When the reaction CH3CHCH* → CH2CHCH* + H* on Si-terminated C54-TiSi2(111) is calculated with RPBE//rev-vdW-DF2 (remark: not checked against measurements), the reaction energy (each species adsorbed separately) is 0.32 eV.
When the In_6 cluster on Ru(0001) with a 1/4 ML (2×2) O overlayer in hcp hollow sites (not reacted with the substrate) is calculated with r2SCAN+rVV10 (remark: this method missed its lab check; a larger cell may hold a lower, longer shape; the slab's magnetism may be an artefact), the energy of the heaped or upright form less the flat-lying form is 0.77 eV.
When the ligand transfer O* + BBr3 → O-BBr2* + Br*, which hands Br to a top Zn atom (originally bonded to 3 O) on clean wurtzite ZnO(10-10) surface (surface unit cell of 1.34 nm²) is calculated with r2SCAN+rVV10, the zero-point correction to the reaction energy (from the separated reactants to the product) is 0.03 eV.
When the gas-phase reaction BMe2(NEtMe) → BMe2(NHMe) + C2H4 is calculated with transition-state theory on ωB97M-V//PBE0-D3(BJ) (remark: not checked against measurements), the log10 of the high-pressure rate constant in s⁻¹ (200 °C) is -24.4, the log10 of the high-pressure rate constant in s⁻¹ (300 °C) is -17.8 and the log10 of the high-pressure rate constant in s⁻¹ (400 °C) is -13.1.
When SiCl2I2 adsorbed on Si-terminated IrSi(011) (axes b < a < c) is calculated with detailed balance with unit sticking on r2SCAN+rVV10//rev-vdW-DF2 (remark: the same calculation in rev-vdW-DF2 missed its lab check on binding energies), the log10 of the desorption rate constant in s⁻¹ (200 °C) is 8.2, the log10 of the desorption rate constant in s⁻¹ (300 °C) is 9.6 and the log10 of the desorption rate constant in s⁻¹ (400 °C) is 10.6.
When gaseous Mo(NMe2)2 (name: bis(dimethylamido)molybdenum) is calculated with ωB97M-V//ωB97X-D3(BJ), the Mo 5s share of the orbital emptied by vertical ionization is 39 %, the Mo 4d share of the orbital emptied by vertical ionization is 31 %, the N 2p share of the orbital emptied by vertical ionization is 21 %, the share of the orbital emptied by vertical ionization that lies outside the free atoms' occupied shells is 5 % and the root-mean-square radius of the orbital emptied by vertical ionization is 1.9 Å.
When HfCp2Me2 adsorbed on amorphous SiO2 with 4.1 F per nm² (coverage 0.69 per nm², intact) is calculated with r2SCAN+rVV10 (remark: one small patch, and a learned potential made the glass; the surface is metastable, as it has a lower form), the deformation energy of the surface is 0.02 eV, the deformation energy of the adsorbate is 0.03 eV, the interaction energy of the deformed adsorbate and surface is -0.73 eV and the nonlocal dispersion term of the adsorption energy is -0.59 eV.
When a single Ru adatom on Co(0001) with 0.25 ML Zn substituted into the top layer is calculated with RPBE (remark: not checked against measurements; the added element's arrangement is assumed), the hopping diffusion barrier in the easiest direction is 0.850 eV and the barrier for exchange with a surface atom is 1.354 eV.